[DFT-PBE] Hf2ZrSnO8 (space group R3m): a = 3.588 Å, c lattice constant = 36.03 Å, calculated density = 8.619 g/cc, nearest-neighbor distance averaged over all atoms = 2.205 Å
[DFT-PBEsol] θ-Ga2Cu (space group P4/mmm): density of electronic states g(E) within roughly 0.2 eV on either side of the Fermi level = 0.316 states/eV per atom, Fermi velocity averaged over the Fermi surface = 10.84 10⁵ m/s, polycrystalline shear modulus in the Voigt-Reuss-Hill approximation = 31.20 GPa, Young's modulus E in the Hill approximation = 83.14 GPa, c11 = 145.8 GPa, c12 = 22.65 GPa
[r2SCAN+rVV10] tetragonal ordered PbHf0.5Ti0.5O3 (space group P4/mmm) (remark: without LO-TO splitting): highest phonon wavenumber at q = 0 (without LO–TO splitting) = 777 cm-1
[PBE+SOC] SnSSe, 2D slab, +6% biaxial strain in its plane: electron effective mass = 0.42 m0